Simulation summary

Sc2Fe3Cu [P63/mmc], (10-10) surface, 12.5 Å film by r²SCAN -> surface energy 1.79 J/m²
Pd4AuZn5 [P4/mmm], (110) surface, 8.1 Å film by HSE06 (remark: doubtful: it includes the strain energy of another functional's geometry) -> surface energy 1.27 J/m²
Zr₃C₂O (010) [C2/m], slab thickness = 9.8 Å by AM05 (remark: doubtful: it includes the strain energy of another functional's geometry) -> surface energy 2.46 J/m²
Y₂Pt₂In (100) [P4/mbm], slab thickness = 11.5 Å by r2SCAN+SOC -> surface energy 1.47 J/m²
Ag2Cu3Al8 [Cmmm], (110) surface, 20.5 Å film by r²SCAN -> surface energy 1.13 J/m²
neodymium dioxide (010) [C2/m], slab thickness = 6.0 Å by PET-OMat-S+D3(BJ) (machine-learned potential) -> surface energy 1.43 J/m²
PdAg2 [Pnma], (001) surface, 18.1 Å film by EAM (force field) -> surface energy 1.15 J/m²
Ag₂BiSbSe₄ (110) [Imma], slab thickness = 8.6 Å by SG4 (remark: doubtful: it includes the strain energy of another functional's geometry) -> surface energy 0.29 J/m²
La₂BiTe (001) [I4₁/amd], slab thickness = 9.7 Å by HSE06 (remark: doubtful: it includes the strain energy of another functional's geometry) -> surface energy 0.44 J/m²
Ti₂V₃C₄ (001) [C2/m], slab thickness = 12.7 Å by PET-OMAD-S (machine-learned potential) -> surface energy 2.13 J/m²
NaO₂Cl (110) [C2/c], slab thickness = 12.9 Å by LDA (remark: doubtful: it includes the strain energy of another functional's geometry) -> surface energy 0.22 J/m²
RhCo₃ (110) [P4/mmm], slab thickness = 7.2 Å by LDA (remark: doubtful: it includes the strain energy of another functional's geometry) -> surface energy 3.16 J/m²